First-principles data

amorphous InZnO_x (In/Zn = 1/5), Zn atom (bonded to 5 O; 3.66 Å from the defect) at an O vacancy holding one H (charge -1; as H on metal; the missing O was bonded to 4 Zn; nearest metals Zn at 1.8 Å, Zn at 1.9 Å, Zn at 2.4 Å, Zn at 2.6 Å and Zn at 3.2 Å) by r2SCAN meta-GGA (remark: not checked against measurements; a learned potential made the glass; it may ionize in a larger cell; metals trap two of the electrons, and in HSE06 such forms are almost never as stable as charge +1; without the cell's charged background, about 0.2 eV higher per unit of positive charge; with the core hole its sign may differ) => initial-state Zn 1s binding energy relative to the average for zinc in the defect-free film -0.33 eV, Zn 1s binding energy shift without final-state effects, relative to the same atom in the absence of the defect -0.14 eV
gaseous AsO2Br, name: bromodioxoarsenic by ωB97X-D3(BJ) => harmonic frequency ω_1 (of 6 modes, lowest first) 196 cm^-1, harmonic frequency ω_2 (of 6 modes, lowest first) 234 cm^-1, harmonic frequency ω_3 (of 6 modes, lowest first) 275 cm^-1, harmonic frequency ω_4 (of 6 modes, lowest first) 362 cm^-1, harmonic frequency ω_5 (of 6 modes, lowest first) 997 cm^-1, harmonic frequency ω_6 (of 6 modes, lowest first) 1106 cm^-1